Calculated properties

compound & space group & system & method & result \\
\hline
Hf6FeGa2 & P-62m & (10-10) surface, ending in Hf over Ga & DFT (r2SCAN) & outer atoms move out from slab middle (Hf) -0.25 Å \\
Mg3WN4 & Pmn2_1 & Co atom occupying a Mg lattice site (CoMg), site multiplicity 4, Wyckoff letter b, coordinates 0.25, 0.33, 0.5 & r2SCAN with HSE06 band edges & transition level above valence band (+2/+1) 0.39 eV; transition level below conduction band (+2/+1) 4.44 eV; transition level above valence band (+1/0) 1.43 eV; transition level below conduction band (+1/0) 3.40 eV; transition level above valence band (0/-1) 3.67 eV; transition level below conduction band (0/-1) 1.16 eV \\